| Formula | System | Functional | Remark | ΔH(298 K) relative to separated reactants [kJ/mol] |
|---|---|---|---|---|
| pre-reaction complex of the gas-phase protolysis RuCl4 + (CH3)3CNH2 → Ru((CH3)3CNH)Cl3 + HCl | singlet | PW6B95-D3(BJ)//ωB97X-D3(BJ) | not checked against measurements; a ground state's spin is unsure; spin-contaminated | -105.4 |
| intermediate of the gas-phase ligand exchange Ta((CH3)3CN)(N(CH3)2)3 + BCl3 → Ta((CH3)3CN)(N(CH3)2)2Cl + BCl2N(CH3)2 | singlet, with both the old and the new bonds | r²SCAN-D4//ωB97X-D3(BJ) | not checked against measurements | -162.2 |
| the product complex of the gas-phase ligand exchange NbHF4 + SiH4 → NbH2F3 + SiH3F | singlet | r²SCAN-D4//ωB97X-D3(BJ) | not checked against measurements | 29.4 |
| entrance-channel complex of gas-phase protonolysis, WO2Cl2 + CH3CH(CH3)OH → WO2(CH3CH(CH3)O)Cl + HCl | singlet | ωB97M-V//ωB97X-D3(BJ) | not checked against measurements | -60.3 |
| reactant complex of the gas-phase ligand exchange Hf(N(CH3)2)4 + SiCl4 → Hf(N(CH3)2)3Cl + SiCl3N(CH3)2 | singlet | PW6B95-D3(BJ)//ωB97X-D3(BJ) | not checked against measurements | -68.8 |
| reactant complex of the gas-phase abstraction Cu(iPr-amd) + Cl → Cu(CH3CH(CH3)NC(CH2)NCH(CH3)CH3) + HCl | doublet; iPr-amd: N,N'-diisopropylacetamidinate | r²SCAN-D4//ωB97X-D3(BJ) | not checked against measurements | -378.4 |
| reactant complex of the gas-phase ligand exchange Al(CH3CH(CH3)O)(CH3)2 + In(CH3)3 → Al(CH3)3 + In(CH3CH(CH3)O)(CH3)2 | singlet | PBE0-D3(BJ)//ωB97X-D3(BJ) | not checked against measurements | -55.4 |
| gas-phase ZrCl4···Ga(CH3)3 adduct formed prior to ligand exchange to Zr(CH3)Cl3 and Ga(CH3)2Cl | singlet | PBE0-D3(BJ)//ωB97X-D3(BJ) | not checked against measurements | -39.1 |
| pre-reaction complex of the gas-phase protolysis TiI4 + CH3C(O)OH → Ti(CH3C(O)O)I3 + HI | singlet | PBE0-D3(BJ)//ωB97X-D3(BJ) | not checked against measurements | -45.6 |
| the reactant complex of the gas-phase abstraction Ru(chd)(CO)3 + O → Ru(cyclo[CH2CHCHCHCHCH])(CO)3 + OH | triplet; chd: 1,3-cyclohexadiene | ωB97M-V//ωB97X-D3(BJ) | not checked against measurements | -108.5 |
| SiHI2···NH3 product complex formed by gas-phase abstraction from SiH2I2 by NH2 | doublet | ωB97M-V//ωB97X-D3(BJ) | not checked against measurements | -111.2 |
| an intermediate of the gas-phase ligand exchange PtH3F3 + SiH4 → PtH4F2 + SiH3F | triplet, whose only reacting bonds are the old Pt-F and the new Si-F | r²SCAN-D4//ωB97X-D3(BJ) | not checked against measurements; a species has a lower, rearranged form; strong spin-orbit coupling is left out | -147.9 |
| complex of RuClF4 with Al(CH3)2F formed when RuF5 and Al(CH3)2Cl exchange ligands in the gas phase | quartet | PBE0-D3(BJ)//ωB97X-D3(BJ) | not checked against measurements | -213.1 |
| the reactant complex of the gas-phase protolysis Nb(CH3O)Cl4 + CH3OH → Nb(CH3O)2Cl3 + HCl | singlet | ωB97M-V//ωB97X-D3(BJ) | not checked against measurements | -87.1 |
| the product complex of the gas-phase ligand exchange WH2F4 + SiH4 → WH3F3 + SiH3F | singlet | PBE0-D3(BJ)//ωB97X-D3(BJ) | not checked against measurements | -68.8 |
| reactant complex of the gas-phase oxidative addition Rh(Me-amd)(CO)2 + CH3OH → RhH(Me-amd)(CH3O)(CO)2 | singlet; Me-amd: N,N'-dimethylacetamidinate | PBE0-D3(BJ)//ωB97X-D3(BJ) | not checked against measurements | -24.1 |
| the reactant complex of the gas-phase abstraction Nb(CH3O)5 + Cl → Nb(CH3O)4(HCHO) + HCl | doublet | PW6B95-D3(BJ)//ωB97X-D3(BJ) | not checked against measurements | -95.2 |
| product complex of the gas-phase ligand exchange Cu(iPr-amd) + SiH2Cl2 → CuH + SiHCl2N(C(CH3)(NCH(CH3)2))(CH(CH3)2) | singlet; iPr-amd: N,N'-diisopropylacetamidinate | ωB97M-V//ωB97X-D3(BJ) | not checked against measurements | -132.5 |
| reactant complex of the gas-phase abstraction Rh(Me-amd)(CO)2 + Br → Rh(CH3NC(CH3)NCH2)(CO)2 + HBr | doublet; Me-amd: N,N'-dimethylacetamidinate | PBE0-D3(BJ)//ωB97X-D3(BJ) | not checked against measurements | -143.2 |
| the product complex of the gas-phase ligand exchange Hf(N(CH3)2)4 + SiH2I2 → Hf(N(CH3)2)3I + SiH2IN(CH3)2 | singlet | PW6B95-D3(BJ)//ωB97X-D3(BJ) | not checked against measurements | -151.6 |
| the product complex of the gas-phase reaction MoOCl4 + Si(OH)3(Si(OH)3) → MoO(Si(OH)3)Cl3 + SiCl(OH)3 | singlet; second reactant: a molecular model of an oxygen vacancy, which is an Si-Si bond; surface modeled: silica | ωB97M-V//ωB97X-D3(BJ) | not checked against measurements | -180.7 |
| the reactant complex of the gas-phase protolysis MoI4 + N2H4 → Mo(NH2NH)I3 + HI | triplet | ωB97M-V//ωB97X-D3(BJ) | not checked against measurements | -114.1 |
| gas-phase TaHI4···AlH3 adduct formed prior to ligand exchange to TaH2I3 and AlH2I | singlet | r²SCAN-D4//ωB97X-D3(BJ) | not checked against measurements | -125.4 |
| reactant complex of the gas-phase abstraction Sc(Me-amd)Cp2 + H → Sc(CH3NC(CH3)NCH2)Cp2 + H2 | doublet; Me-amd: N,N'-dimethylacetamidinate | r²SCAN-D4//ωB97X-D3(BJ) | not checked against measurements | -0.2 |
| the reactant complex of the gas-phase oxygen transfer WCp2 + N2O → WOCp2 + N2 | triplet | PW6B95-D3(BJ)//ωB97X-D3(BJ) | not checked against measurements; strong spin-orbit coupling is left out | -10.2 |
| gas-phase Ir(CH2CHCH2)(CO)3···Zn(C2H5)2 adduct formed prior to ligand exchange to Ir(C2H5)(CO)3 and Zn(CH2CHCH2)(C2H5) | singlet | r²SCAN-D4//ωB97X-D3(BJ) | not checked against measurements | -13.6 |
| reactant complex of the gas-phase abstraction Pt(CH3)3Cp + NH2 → Pt(CH2)(CH3)2Cp + NH3 | doublet | PW6B95-D3(BJ)//ωB97X-D3(BJ) | not checked against measurements | -8.9 |
| gas-phase TaH2Br3···AlH3 adduct formed prior to ligand exchange to TaH3Br2 and AlH2Br | singlet | PW6B95-D3(BJ)//ωB97X-D3(BJ) | not checked against measurements | -144.5 |
| the product complex of the gas-phase silylation Ta(CH3O)5 + Si2H6 → Ta(CH3O)4(SiH3) + SiH3OCH3 | singlet | PW6B95-D3(BJ)//ωB97X-D3(BJ) | not checked against measurements | -11.3 |
| product complex of the gas-phase silylation Mo(CH2CHCH2)Cp(CO)2 + SiH2Cl2 → Mo(SiHCl2)Cp(CO)2 + CH3CHCH2 | singlet | r²SCAN-D4//ωB97X-D3(BJ) | not checked against measurements | -66.2 |
| the reactant complex of the gas-phase abstraction Ga(C2H5)3 + Br → Ga(CH3CH)(C2H5)2 + HBr | doublet | r²SCAN-D4//ωB97X-D3(BJ) | not checked against measurements | -180.1 |
| the reactant complex of the gas-phase protolysis Rh(Me-amd)(CO)2 + N2H4 → Rh(NH2NH)(CO)2 + HMe-amd | singlet; HMe-amd: N,N'-dimethylacetamidine, Me-amd: N,N'-dimethylacetamidinate | PBE0-D3(BJ)//ωB97X-D3(BJ) | not checked against measurements | -24.4 |